Simulation summary

When polar orthorhombic (Pca21) Hf₀.₅Zr₀.₅O₂ with Sc on 6.25% of the cation sites and compensating vacancies on 1.56% of the O sites ((111) film at -3% biaxial strain, one quasi-random Hf15Zr15Sc2O63 cell, lowest unconstrained path found for polarization reversal in 32 formula units) is calculated with DFT-PBEsol (remark: not checked against measurements; the path passes a structure below both polar states; its saddle is one of uniform reversal), the activation barrier for ferroelectric switching is 14.4 meV per formula unit. When polar orthorhombic (Pca21) ZrO2 with Si on 6.25% of the cation sites ((001) film at -3% biaxial strain, one quasi-random Zr30Si2O64 cell, uniform polarization reversal with the polar and spacer layers swapping roles) is calculated with DFT (r2SCAN) (remark: not checked against measurements), the activation barrier for ferroelectric switching is 46.4 meV per formula unit, the ΔE(reversed − initial), same dopant site occupancy is 0.0 meV per formula unit and the spontaneous polarisation along c, taken as half the switched charge is 55.5 μC cm⁻². When polar orthorhombic (Pca21) HfO₂ with Sr on 3.12% of the cation sites and compensating vacancies on 1.56% of the O sites ((111) film at +2% biaxial strain, one quasi-random Hf31SrO63 cell, lowest unconstrained path found for polarization reversal in 32 formula units) is calculated with HSE06 on r2SCAN+rVV10 geometries (remark: not checked against measurements; the path passes a structure below both polar states), the activation barrier for ferroelectric switching is 38.5 meV per formula unit. When polar orthorhombic (Pca21) Hf₀.₅Zr₀.₅O₂ with Ca on 3.12% of the cation sites and compensating vacancies on 1.56% of the O sites ((001) film at +1% biaxial strain, one quasi-random Zr16Hf15CaO63 cell, uniform polarization reversal with oxygen crossing the cation planes, through Pbcm) is calculated with DFT-PBEsol (remark: not checked against measurements), the activation barrier for ferroelectric switching is 154.4 meV per formula unit, the ΔE(reversed − initial), same dopant site occupancy is 0.6 meV per formula unit and the spontaneous polarisation along c, taken as half the switched charge is 66.6 μC cm⁻². When ZrO₂:(Y,Ta) in the polar Pca2₁ phase, on 6.25% and 6.25% of cation sites respectively (stress-free, one quasi-random Zr28Y2Ta2O64 cell, lowest unconstrained path found for polarization reversal in 32 formula units) is calculated with DFT (LDA) (remark: not checked against measurements), the activation barrier for ferroelectric switching is 28.5 meV per formula unit. When Hf₀.₅Zr₀.₅O₂:Sn (Pca2₁, Sn on 18.8% of cation sites) (stress-free, one quasi-random Hf13Zr13Sn6O64 cell, uniform polarization reversal with oxygen crossing the cation planes, through Pbcm) is calculated with HSE06 on r2SCAN+rVV10 geometries (remark: not checked against measurements), the activation barrier for ferroelectric switching is 182.7 meV per formula unit. We ran DFT-PBEsol on wurtzite AlN with germanium substituted on 18.8% of cation sites and a compensating cation-vacancy concentration of 6.25% of cation sites (stress-free, one quasi-random Al36Ge9N48 cell, lowest unconstrained path found for polarization reversal in 48 formula units) (remark: not checked against measurements) and found that its activation barrier for ferroelectric switching is 68.8 meV per formula unit. When wurtzite Al₀.₇₅Sc₀.₂₅N doped with 12.5% B on the cation sites (stress-free, one quasi-random Al30Sc12B6N48 cell, lowest unconstrained path found for polarization reversal in 48 formula units) is calculated with HSE06 on r2SCAN+rVV10 geometries (remark: not checked against measurements), the activation barrier for ferroelectric switching is 42.9 meV per formula unit. We ran r2SCAN+rVV10 on wurtzite ZnO with 25% Mg on the cation sublattice, the Mg atoms filling neighboring basal planes in turn (stress-free, Zn36Mg12O48 cell, uniform polarization reversal through the layered hexagonal structure) (remark: not checked against measurements) and found that its activation barrier for ferroelectric switching is 64.3 meV per formula unit and its ΔE(reversed − initial), same dopant site occupancy is 0.0 meV per formula unit. When wurtzite Al₀.₇₅Sc₀.₂₅N doped with 16.7% Ga on the cation sites ((0001) film at -3% biaxial strain, one quasi-random Al28Sc12Ga8N48 cell, uniform polarization reversal through the layered hexagonal structure) is calculated with DFT (LDA) (remark: not checked against measurements), the activation barrier for ferroelectric switching is 545.1 meV per formula unit and the ΔE(reversed − initial), same dopant site occupancy is 4.0 meV per formula unit. We ran DFT-PBEsol on HfO₂:Sr (Pca2₁, Sr on 6.25% of cation sites, 3.12% of O sites vacant for charge balance), dopants filling adjacent (010) cation planes in turn (stress-free, Hf30Sr2O62 cell, uniform polarization reversal with the polar and spacer layers swapping roles) (remark: not checked against measurements) and found that its activation barrier for ferroelectric switching is 89.6 meV per formula unit, its ΔE(reversed − initial), same dopant site occupancy is 43.6 meV per formula unit and its spontaneous polarisation along c, taken as half the switched charge is 44.4 μC cm⁻². We ran r2SCAN+rVV10 on polar orthorhombic (Pca21) HfO2 with La on 12.5% of the cation sites and W on 6.25% of the cation sites (stress-free, one quasi-random Hf26La4W2O64 cell, uniform polarization reversal with the polar and spacer layers swapping roles) (remark: not checked against measurements; another path to the same state is lower) and found that its activation barrier for ferroelectric switching is 55.3 meV per formula unit. We ran r2SCAN+rVV10 on Pca2_1 Hf₀.₅Zr₀.₅O₂:W with 6.25% W and 3.12% charge-compensating vacancies, both on the cation sublattice (stress-free, one quasi-random Zr15Hf14W2O64 cell, uniform polarization reversal with oxygen crossing the cation planes, through Pbcm) (remark: not checked against measurements) and found that its activation barrier for ferroelectric switching is 143.6 meV per formula unit, its ΔE(reversed − initial), same dopant site occupancy is 3.6 meV per formula unit and its spontaneous polarisation along c, taken as half the switched charge is 67.2 μC cm⁻². When wurtzite Al0.67Sc0.33N with La on 16.7% of the cation sites ((0001) film at 0% biaxial strain, one quasi-random Al24Sc16La8N48 cell, uniform polarization reversal through the layered hexagonal structure) is calculated with DFT (r2SCAN) (remark: not checked against measurements), the activation barrier for ferroelectric switching is 257.6 meV per formula unit, the ΔE(reversed − initial), same dopant site occupancy is 3.0 meV per formula unit and the spontaneous polarisation along c, taken as half the switched charge is 95.6 μC cm⁻². When orthorhombic Pca2₁ ZrO₂ ((001) film at -3% biaxial strain, lowest unconstrained path found for polarization reversal in 32 formula units) is calculated with DFT-PBEsol (remark: not checked against measurements; the path passes a structure below both polar states), the activation barrier for ferroelectric switching is 27.2 meV per formula unit. We ran DFT-PBEsol on wurtzite GaN with charge-compensating vacancies on 2.08% of cation sites and 2.08% of N sites (stress-free, Ga47N47 cell, uniform polarization reversal through the layered hexagonal structure) (remark: not checked against measurements) and found that its activation barrier for ferroelectric switching is 398.7 meV per formula unit and its ΔE(reversed − initial), same dopant site occupancy is -0.1 meV per formula unit. When polar orthorhombic (Pca21) Hf0.5Zr0.5O2 ((001) film at -1% biaxial strain, one quasi-random Hf16Zr16O64 cell, uniform polarization reversal with oxygen crossing the cation planes, through Pbcm) is calculated with HSE06 on r2SCAN+rVV10 geometries (remark: not checked against measurements), the activation barrier for ferroelectric switching is 178.3 meV per formula unit. We ran DFT-PBEsol on wurtzite AlN with B on 25% of the cation sites, with the dopants confined to every second basal plane (stress-free, Al36B12N48 cell, uniform polarization reversal through the layered hexagonal structure) (remark: not checked against measurements) and found that its activation barrier for ferroelectric switching is 327.0 meV per formula unit and its ΔE(reversed − initial), same dopant site occupancy is 0.0 meV per formula unit. When polar orthorhombic (Pca21) ZrO₂ with Mg on 6.25% of the cation sites and compensating vacancies on 3.12% of the O sites (stress-free, one quasi-random Zr30Mg2O62 cell, uniform polarization reversal through the tetragonal structure) is calculated with DFT (r2SCAN) (remark: not checked against measurements), the activation barrier for ferroelectric switching is 12.9 meV per formula unit, the ΔE(reversed − initial), same dopant site occupancy is 0.5 meV per formula unit and the spontaneous polarisation along c, taken as half the switched charge is 42.7 μC cm⁻². When wurtzite AlN with charge-compensating vacancies on 2.08% of cation sites and 2.08% of N sites (stress-free, Al47N47 cell, lowest unconstrained path found for polarization reversal in 48 formula units) is calculated with HSE06 on r2SCAN+rVV10 geometries (remark: not checked against measurements), the activation barrier for ferroelectric switching is 72.5 meV per formula unit. We ran DFT (LDA) on polar orthorhombic (Pca21) Hf₀.₅Zr₀.₅O₂ with Mg on 3.12% of the cation sites and compensating vacancies on 1.56% of the O sites ((001) film at +2% biaxial strain, one quasi-random Zr16Hf15MgO63 cell, uniform polarization reversal with oxygen crossing the cation planes, through Pbcm) (remark: not checked against measurements) and found that its activation barrier for ferroelectric switching is 140.1 meV per formula unit, its ΔE(reversed − initial), same dopant site occupancy is 0.3 meV per formula unit and its spontaneous polarisation along c, taken as half the switched charge is 67.3 μC cm⁻². When wurtzite ZnO with titanium substituted on 2.08% of cation sites and a compensating cation-vacancy concentration of 2.08% of cation sites (stress-free, one quasi-random Zn46TiO48 cell, uniform polarization reversal through the layered hexagonal structure) is calculated with DFT-PBEsol (remark: not checked against measurements), the activation barrier for ferroelectric switching is 102.5 meV per formula unit, the ΔE(reversed − initial), same dopant site occupancy is 0.1 meV per formula unit and the spontaneous polarisation along c, taken as half the switched charge is 85.1 μC cm⁻². We ran HSE06 on r2SCAN+rVV10 geometries on wurtzite-type AlN with magnesium substituted on 4.17% and vanadium on 2.08% of the cation sites (stress-free, one quasi-random Al45Mg2VN48 cell, uniform polarization reversal through the layered hexagonal structure) (remark: not checked against measurements) and found that its activation barrier for ferroelectric switching is 194.3 meV per formula unit. When HfO₂:Ti (Pca2₁, Ti on 6.25% of cation sites) ((111) film at +2% biaxial strain, one quasi-random Hf30Ti2O64 cell, uniform polarization reversal with oxygen crossing the cation planes, through Pbcm) is calculated with DFT (LDA) (remark: not checked against measurements), the activation barrier for ferroelectric switching is 171.1 meV per formula unit, the ΔE(reversed − initial), same dopant site occupancy is 3.1 meV per formula unit and the spontaneous polarisation along c, taken as half the switched charge is 71.4 μC cm⁻². When wurtzite GaN doped with 16.7% Lu on the cation sites ((0001) film at -1% biaxial strain, one quasi-random Ga40Lu8N48 cell, uniform polarization reversal through the layered hexagonal structure) is calculated with r2SCAN+rVV10 (remark: not checked against measurements), the activation barrier for ferroelectric switching is 507.4 meV per formula unit, the ΔE(reversed − initial), same dopant site occupancy is 2.0 meV per formula unit and the spontaneous polarisation along c, taken as half the switched charge is 127.7 μC cm⁻². When wurtzite-type AlN with calcium substituted on 16.7% and silicon on 16.7% of the cation sites (stress-free, one quasi-random Al32Ca8Si8N48 cell, uniform polarization reversal through the layered hexagonal structure) is calculated with r2SCAN+rVV10 (remark: not checked against measurements), the activation barrier for ferroelectric switching is 319.7 meV per formula unit, the ΔE(reversed − initial), same dopant site occupancy is -8.5 meV per formula unit and the spontaneous polarisation along c, taken as half the switched charge is 127.6 μC cm⁻². We ran DFT (LDA) on wurtzite AlN doped with 33.3% In on the cation sites (stress-free, one quasi-random Al32In16N48 cell, uniform polarization reversal through the layered hexagonal structure) (remark: not checked against measurements) and found that its activation barrier for ferroelectric switching is 324.9 meV per formula unit, its ΔE(reversed − initial), same dopant site occupancy is -0.2 meV per formula unit and its spontaneous polarisation along c, taken as half the switched charge is 127.8 μC cm⁻². We ran HSE06 on r2SCAN+rVV10 geometries on polar orthorhombic (Pca21) HfO₂ with Ba on 3.12% of the cation sites and compensating vacancies on 1.56% of the O sites (stress-free, one quasi-random Hf31BaO63 cell, uniform polarization reversal through the tetragonal structure) (remark: not checked against measurements) and found that its activation barrier for ferroelectric switching is 75.1 meV per formula unit. We ran HSE06 on r2SCAN+rVV10 geometries on ZrO₂:Ge (Pca2₁, Ge on 6.25% of cation sites) ((001) film at -2% biaxial strain, one quasi-random Zr30Ge2O64 cell, uniform polarization reversal with oxygen crossing the cation planes, through Pbcm) (remark: not checked against measurements) and found that its activation barrier for ferroelectric switching is 155.8 meV per formula unit. We ran DFT (LDA) on Hf₀.₅Zr₀.₅O₂:C (Pca2₁, C on 6.25% of cation sites) (stress-free, one quasi-random Hf15Zr15C2O64 cell, uniform polarization reversal through the tetragonal structure) (remark: not checked against measurements; the tetragonal structure is distorted) and found that its activation barrier for ferroelectric switching is 137.6 meV per formula unit, its ΔE(reversed − initial), same dopant site occupancy is -1.5 meV per formula unit and its spontaneous polarisation along c, taken as half the switched charge is 52.4 μC cm⁻². We ran r2SCAN+rVV10 on wurtzite Al0.75Sc0.25N with B on 8.33% of the cation sites ((0001) film at -1% biaxial strain, one quasi-random Al32Sc12B4N48 cell, uniform polarization reversal through the layered hexagonal structure) (remark: not checked against measurements) and found that its activation barrier for ferroelectric switching is 258.2 meV per formula unit and its ΔE(reversed − initial), same dopant site occupancy is 10.6 meV per formula unit. When ZrO₂:Ce (Pca2₁, Ce on 6.25% of cation sites) ((111) film at +3% biaxial strain, one quasi-random Zr30Ce2O64 cell, uniform polarization reversal with oxygen crossing the cation planes, through Pbcm) is calculated with DFT (r2SCAN) (remark: not checked against measurements), the activation barrier for ferroelectric switching is 172.3 meV per formula unit, the ΔE(reversed − initial), same dopant site occupancy is -8.9 meV per formula unit and the spontaneous polarisation along c, taken as half the switched charge is 80.7 μC cm⁻².